Calculated properties

According to DFT-r2SCAN, Ta₂Nb₁₀RuAu₃ (space group #47) has a nearest-neighbour Nb–Nb distance of 2.54 Å, a nearest-neighbour Ta–Ta distance of 2.58 Å, a shortest Nb–Ru distance of 2.86 Å, a shortest Nb–Au distance of 2.90 Å and a shortest Ta–Au distance of 2.91 Å.